First-principles data

gaseous GeOCl2 (name: dichlorooxogermanium) was studied in G0W0@ωB97X-D3(BJ)//ωB97X-D3(BJ) (remark: not checked against measurements), where its binding energy of occupied level 10 counted down from the HOMO, degenerate levels counted once equals 26.2 eV, its binding energy of occupied level 11 counted down from the HOMO, degenerate levels counted once equals 26.9 eV and its binding energy of occupied level 12 counted down from the HOMO, degenerate levels counted once equals 28.7 eV.
Within G0W0@ωB97X-D3(BJ)//ωB97X-D3(BJ), gaseous HSCH2CH2SH (name: 1,2-ethanedithiol) (remark: not checked against measurements) is found to have a binding energy of occupied level 10 counted down from the HOMO, degenerate levels counted once of 21.7 eV, a binding energy of occupied level 11 counted down from the HOMO, degenerate levels counted once of 23.5 eV and a binding energy of occupied level 12 counted down from the HOMO, degenerate levels counted once of 26.0 eV.